First-principles data

crystal & system & functional & remark & energy required to remove the F atom to a free atom, with the Fermi level at the VBM of amorphous InGaZnO$_4$ [eV] & F binding energy with E$_F$ at midgap of a-InGaZnO$_4$ (free-atom reference, positive = bound) [eV] & binding energy of F relative to a free F atom (positive if bound), Fermi level at the CBM of amorphous InGaZnO$_4$ [eV] \\
\hline
C on O's site with added F near the interface of amorphous SiO2 on amorphous InGaZnO4 (model 2) & 1.9 Å into the amorphous InGaZnO4 from interface 1 & r2SCAN & one site in one model; includes a wider rearrangement of the stack; an unsure charge correction; its depth differs with its charge; not checked against measurements & 2.97 & 3.72 & 4.48 \\